Computed values

compound & symmetry & system & theory & remark & result \\
\hline
TaNbCN & No. 25 & $\mathrm{W_{Nb}}$, 1 in 8 & r2SCAN & - & electronic density of states near the Fermi level (within about 0.4 eV) 0.470 states/eV per atom \\
MgCd$_{2}$Zn$_{3}$O$_{6}$ & - & (10$\bar{1}$0)-oriented slab, about 10 Å thick ({11-20} on the underlying hexagonal axes) & PBE & - & lattice parameter along the a axis 5.474 Å; length of lattice vector b 5.889 Å; nearest-neighbor distance averaged over all atoms 1.986 Å; out-of-plane distance between the outermost atoms 8.465 Å \\
Mg$_{4}$Zn$_{2}$CdO$_{7}$ & No. 12 & - & HSE03 & - & theoretical electronic band gap 3.02 eV \\
W2MoS6 & Cm & sheet, 2 layers & PBE+D3(BJ) & doubtful & IP 5.32 eV \\
Be$_{2}$Zn$_{3}$S$_{4}$Se & No. 160 & - & r2SCAN & - & lattice parameter along the a axis 3.704 Å; c lattice constant 45.71 Å \\
BaPbSSe & No. 160 & $\mathrm{Va_{Se}}^{×}$, 28-atom cell, from the pure elements & LAK & doubtful: it includes the strain energy of another functional's geometry & defect formation enthalpy ΔH$_{f}$ 3.27 eV \\
Mo$_{2}$WS$_{5}$Se & No. 156 & vanadium substituting for W, 1 in 4 & rVV10+U & doubtful & theoretical largest E$_{g}$ near the Fermi energy 0.507 eV \\
LiFeO$_{2}$ & No. 141 & - & PBEsol & - & net magnetic moment μ 0.73 Bohr magnetons per atom \\
CdZnTe$_{2}$ & No. 160 & (11$\bar{2}$0) slab, 9.0 Å film & PBE & - & nearest-neighbor distance averaged over all atoms 2.688 Å; film thickness (nucleus to nucleus) 7.559 Å; minimum interatomic distance 2.624 Å \\
ZnIn2S4 & Fd-3m & Mg substituting for In, 12.5% Mg & LDA & doubtful & total spin magnetic moment of the cell 0.331 Bohr magnetons; maximum atom-resolved spin moment 0.025 Bohr magnetons \\
zinc-blende BeS & - & (1 1 0) slab, 15.5 Å film & HSE06@PBE & - & theoretical lowest direct band-gap energy E$_{dir}$ 4.340 eV \\
TiAl$_{2}$ & No. 65 & (0 1 0) slab, 6.1 Å film & PBEsol & - & theoretical electronic band gap 0.00 eV \\
TiS & P-6m2 & - & r2SCAN+rVV10 & doubtful & electronic density of states near the Fermi level (within about 0.2 eV) 0.163 states/eV per atom \\
Sr2ZrRuO6 & I4/m & - & r2SCAN & - & net magnetic moment μ 0.20 Bohr magnetons per atom \\
GaAl2Sb3 & Imm2 & - & r2SCAN & - & theoretical electronic band gap 1.05 eV \\
Cs$_{2}$SnCl$_{3}$I$_{3}$ & No. 42 & - & PBE & doubtful & hole effective mass (harmonic mean over directions) 0.828 m_0 \\